First-principles data

## the reaction MoI* + H* → Mo* + HI* on Mo(321)
harmonic transition-state theory on rev-vdW-DF2 results
remark: this method missed its lab check on barriers; no saddle, and the path may rise further
log10(k_f/s⁻¹) at 200 °C, per site at unit coverages: -13.5
log10(k_f/s⁻¹) at 300 °C, per site at unit coverages: -8.7
log10(k_f/s⁻¹) at 400 °C, per site at unit coverages: -5.3

## the reaction Ti(NH2)Br2* → Ti(HBr)(NH)Br* on N/Ti-terminated TiN(100)
harmonic transition-state theory on r²SCAN+rVV10//rev-vdW-DF2 results
remark: the same calculation in rev-vdW-DF2 missed its lab check on barriers; probably too high; only an estimate, as no saddle converged
base-10 logarithm of the forward reaction rate constant in s⁻¹ at 200 °C: -15.5
base-10 logarithm of the forward reaction rate constant in s⁻¹ at 300 °C: -10.2
base-10 logarithm of the forward reaction rate constant in s⁻¹ at 400 °C: -6.4
lg(k_rev/s⁻¹) at 300 °C: 10.0

## the reaction Al(CH3CH(CH2)CH3)3Cl* + TaCl4* → Al(CH3CH(CH2)CH3)2Cl* + Ta(CH3CH(CH2)CH3)Cl4* on Al-terminated Al3Ta(110)
harmonic transition-state theory on optB88-vdW//rev-vdW-DF2 results
remark: the same calculation in rev-vdW-DF2 missed its lab check on barriers; the program warned about an electronic state; the surface itself rearranges
log10(k_f/s⁻¹) at 200 °C, per site at unit coverages: -11.4
log10(k_f/s⁻¹) at 300 °C, per site at unit coverages: -7.4
log10(k_f/s⁻¹) at 400 °C, per site at unit coverages: -4.5

## the reaction Ru(cyclo[CCHCHCHCH])(CH3)(CO)2* → Ru(CH3)(CO)2* + cyclo[CCHCHCHCH]* on Ru(0001)
harmonic transition-state theory on r²SCAN+rVV10//rev-vdW-DF2 results
remark: the same calculation in rev-vdW-DF2 missed its lab check on barriers
base-10 logarithm of the forward reaction rate constant in s⁻¹ at 200 °C: 2.2
base-10 logarithm of the forward reaction rate constant in s⁻¹ at 300 °C: 4.0
base-10 logarithm of the forward reaction rate constant in s⁻¹ at 400 °C: 5.4
base-10 logarithm of the per-site reverse rate constant in s⁻¹ at 300 °C and unit coverages: 10.4

## CH2CCHCC(a) → CHCCHCC(a) + H(a) on RhAl(110)-Al/Rh
harmonic transition-state theory on RPBE//rev-vdW-DF2 results
base-10 logarithm of the forward reaction rate constant in s⁻¹ at 200 °C: 8.4
base-10 logarithm of the forward reaction rate constant in s⁻¹ at 300 °C: 9.3
base-10 logarithm of the forward reaction rate constant in s⁻¹ at 400 °C: 10.0
base-10 logarithm of the per-site reverse rate constant in s⁻¹ at 300 °C and unit coverages: 7.3

## HI* + O* → OH* + I* step on the Al/Sc-terminated (111) facet of Al3Sc
harmonic transition-state theory on optB88-vdW//rev-vdW-DF2 results
remark: the same calculation in rev-vdW-DF2 missed its lab check on barriers
log10(k_f/s⁻¹) at 200 °C, per site at unit coverages: 9.9
log10(k_f/s⁻¹) at 300 °C, per site at unit coverages: 10.2
log10(k_f/s⁻¹) at 400 °C, per site at unit coverages: 10.5
base-10 logarithm of the per-site reverse rate constant in s⁻¹ at 300 °C and unit coverages: 6.0

## reaction SiN(C(CH3)(NCH(CH3)2))(CH(CH3)2)* → iPr-amd* + Si* on Co(0001), iPr-amd: N,N'-diisopropylacetamidinate
harmonic transition-state theory on rev-vdW-DF2 results
remark: this method missed its lab check on barriers; the barrier may be far too high, as the path may not begin at the reactant's lowest pose
base-10 logarithm of the forward reaction rate constant in s⁻¹ at 200 °C: 7.2
base-10 logarithm of the forward reaction rate constant in s⁻¹ at 300 °C: 8.1
base-10 logarithm of the forward reaction rate constant in s⁻¹ at 400 °C: 8.7
base-10 logarithm of the per-site reverse rate constant in s⁻¹ at 300 °C and unit coverages: 8.6

## HCN(ads) → CN(ads) + H(ads) on Al-terminated θ-phase CuAl2(001)
harmonic transition-state theory on r²SCAN+rVV10//rev-vdW-DF2 results
remark: the same calculation in rev-vdW-DF2 missed its lab check on barriers; the surface itself rearranges
base-10 logarithm of the forward reaction rate constant in s⁻¹ at 200 °C: 6.5
base-10 logarithm of the forward reaction rate constant in s⁻¹ at 300 °C: 7.8
base-10 logarithm of the forward reaction rate constant in s⁻¹ at 400 °C: 8.7
base-10 logarithm of the per-site reverse rate constant in s⁻¹ at 300 °C and unit coverages: 8.2
log10 of the reactive sticking coefficient at 300 °C: 0.0

## Ni(CH3N(CH3)CH2CHN(CH3)CH3)* → Ni* + CH3N(CH3)CH2CHN(CH3)CH3* on the Si-terminated NiSi2(111) surface
harmonic transition-state theory on r²SCAN+rVV10//rev-vdW-DF2 results
remark: the same calculation in rev-vdW-DF2 missed its lab check on barriers; an earlier saddle may be higher
base-10 logarithm of the forward reaction rate constant in s⁻¹ at 200 °C: 4.0
base-10 logarithm of the forward reaction rate constant in s⁻¹ at 300 °C: 5.6
base-10 logarithm of the forward reaction rate constant in s⁻¹ at 400 °C: 6.8
base-10 logarithm of the per-site reverse rate constant in s⁻¹ at 300 °C and unit coverages: 6.3

## reaction TaCp(NH)(CO)2* → TaCp(NH)(CO)* + CO* on N-terminated ε-TaN(10-11)
harmonic transition-state theory on optB88-vdW//rev-vdW-DF2 results
remark: the same calculation in rev-vdW-DF2 missed its lab check on barriers
base-10 logarithm of the forward reaction rate constant in s⁻¹ at 200 °C: 8.7
base-10 logarithm of the forward reaction rate constant in s⁻¹ at 300 °C: 9.4
base-10 logarithm of the forward reaction rate constant in s⁻¹ at 400 °C: 9.8
base-10 logarithm of the per-site reverse rate constant in s⁻¹ at 300 °C and unit coverages: 8.2

## reaction Si2H6* + F* → SiH3SiH2* + HF* on Ir(111) precovered with 11.6 F per nm², slab cell with a surface area of 1.03 nm²
harmonic transition-state theory on r²SCAN+rVV10//rev-vdW-DF2 results
remark: the same calculation in rev-vdW-DF2 missed its lab check on clean surfaces' barriers; a pose with a barely broken bond is lower; an adsorbate has partly split; an adsorbed state may be short-lived; it may split as it lands; only an estimate, as no saddle converged; may be too fast, as any rise to the separated fragments isn't counted
log10(k_f/s⁻¹) at 200 °C, per site at unit coverages: 8.1
log10(k_f/s⁻¹) at 300 °C, per site at unit coverages: 8.9
log10(k_f/s⁻¹) at 400 °C, per site at unit coverages: 9.5

## elementary step CHCCH* + * → CHC* + CH* on W(110)
harmonic transition-state theory on rev-vdW-DF2 results
remark: this method missed its lab check on barriers
base-10 logarithm of the forward reaction rate constant in s⁻¹ at 200 °C: 9.4
base-10 logarithm of the forward reaction rate constant in s⁻¹ at 300 °C: 10.0
base-10 logarithm of the forward reaction rate constant in s⁻¹ at 400 °C: 10.5
base-10 logarithm of the per-site reverse rate constant in s⁻¹ at 300 °C and unit coverages: -0.5